According to r2SCAN+rVV10, one He atom in amorphous-phase Al₂SiO₅ (one amorphous cell, at its Al3Si2O5 ring bottleneck, nearest atom 1.78 Å from the center in the gas-free matrix, minimum penetrant–matrix distance He–O 2.06 Å) (remark: a learned potential made the glass) has a length of the activated jump of 4.8 Å, a greatest start-to-end displacement of an atom of the glass matrix in the activated hop of 0.1 Å, a diffusion barrier of that individual hop from its less stable site, with coarser settings of 0.71 eV and an activation energy for that single hop out of the deeper well (coarser computational settings) of 0.99 eV.